rock-salt NaCl in Fm-3m was studied in r²SCAN, where its bulk modulus equals 28 GPa. Measurements on it find a bulk modulus of 24.7 GPa (halite, 298 K, adiabatic, Voigt-Reuss-Hill average).

Within r²SCAN, Ge2LaRu2 in I4/mmm, #139 is found to have a bulk modulus of 124 GPa.

Eu2Ru3IrAs4 in C222 was studied in r²SCAN, where its bulk modulus equals 84 GPa.

Within GGA-PBE, B5PtRe3 in P3m1, #156 is found to have a bulk modulus of 297 GPa.

AuRbSSe in Cmmm, #65 was studied in r2SCAN+rVV10, where its bulk modulus equals 29 GPa.

Be4CoMn in P63mc, #186 was studied in r²SCAN, where its bulk modulus equals 154 GPa.

PdF4 in Cmmm was studied in r2SCAN+rVV10, where its bulk modulus equals 49 GPa.

Within r²SCAN, TlBiF6 in P-6 is found to have a bulk modulus of 69 GPa.

Rb2SeCl6 in Fm-3m was studied in r2SCAN+rVV10, where its bulk modulus equals 19 GPa.

Within r2SCAN+rVV10, O2-CoLiO2 in P63mc, #186 is found to have a bulk modulus of 165 GPa. Experiment gives CoLiO2 (R-3m) a bulk modulus of 149.2 GPa.

C4Mo2Ta3 in P-3m1, #164 (non-spin-polarized) was studied in r²SCAN, where its bulk modulus equals 308 GPa.

Within r²SCAN, TiP2 in Pnma (no spin) is found to have a bulk modulus of 137 GPa.

Within r²SCAN, CaEu2PbSe4 in Pmmm, #47 is found to have a bulk modulus of 48 GPa.

Within GGA-PBE, Pd3Ti2 in Cmcm, #63 is found to have a bulk modulus of 156 GPa.

CoGa2GeNi in P3m1, #156 was studied in r²SCAN, where its bulk modulus equals 151 GPa.

Within r²SCAN, I2Sr in Fm-3m, #225 is found to have a bulk modulus of 24 GPa.

GaHf2Sb3 in P-4m2, #115 was studied in r²SCAN, where its bulk modulus equals 101 GPa.

Within r²SCAN, CrSe2Tl in R3m, #160 is found to have a bulk modulus of 53 GPa.

NbNi2Sn in Fm-3m, #225 was studied in r²SCAN, where its bulk modulus equals 189 GPa.

Pd7Ga2 in P-1 was studied in GGA-PBE, where its bulk modulus equals 156 GPa.

CeEuN2 in P4/mmm, #123 was studied in r²SCAN, where its bulk modulus equals 129 GPa.

Within r²SCAN, ReOs2B in P3m1 (no spin) is found to have a bulk modulus of 394 GPa.

Cs2F6Th in Fm-3m, #225 was studied in r2SCAN+rVV10, where its bulk modulus equals 14 GPa.

CsLiHg2Br6 in P-1 was studied in r2SCAN+rVV10, where its bulk modulus equals 15 GPa.

Within r2SCAN+rVV10, CdI3Tl in Pnma, #62 is found to have a bulk modulus of 23 GPa.

Within r2SCAN+rVV10, Tl2Hf(BO3)2 in R-3m is found to have a bulk modulus of 69 GPa.

Within r²SCAN, AlNi2V in Fm-3m, #225 is found to have a bulk modulus of 201 GPa.

Within r²SCAN, HfMgO2 in P63/mmc, #194 is found to have a bulk modulus of 197 GPa.

LiIr in Pm-3m was studied in GGA-PBE, where its bulk modulus equals 141 GPa.

Within r²SCAN, Mn2Ru4SnV in P4/mmm, #123 is found to have a bulk modulus of 217 GPa.

Hg2O in P6122, #178 was studied in r2SCAN+rVV10, where its bulk modulus equals 46 GPa.

F3Rb in R-3m, #166 was studied in r2SCAN+rVV10, where its bulk modulus equals 30 GPa.